DFT results

| Compound | Space group | System | Functional | Remark | Result |
|---|---|---|---|---|---|
| Cd2Si2AsP3 | C2, No. 5 | As vacancy (V_As) | r2SCAN with HSE06 band edges | - | number of unpaired spins in charge state +3 0.00; number of unpaired spins in charge state +2 1; number of unpaired spins in charge state +1 0.00; number of unpaired spins in charge state 0 1; number of unpaired spins in charge state -1 0.00 |
| Mo2Ga2C | P63/mmc, No. 194 | dilute solid solution of germanium | r2SCAN | it replaces Ga | solution energy referenced to the solute chemical potential at saturation 0.01 eV; solute misfit volume -3.2 Å³ per solute atom |